Simulation summary

Formula	Space group	Functional	Volume-normalised absorption cross-section of a small spherical particle in water over 400–700 nm [μm²/μm³]	Volume-normalised absorption cross-section of a small spherical particle in water over 700–1350 nm [μm²/μm³]
trigonal ordered Sr$_{0.5}$Ca$_{0.5}$CuGa	P$\bar{3}$m1, trigonal	r2SCAN	43	5.3